At the GGA-PBE level, the rhodium platinum boride Rh₄Pt₄B in I4/mmm shows an average volume per atom of 14.2 Å^3/atom.
At the GGA-PBE level, Ni₃Si₃Se₂S in Pmn2₁ shows an average volume per atom of 15.6 Å^3/atom.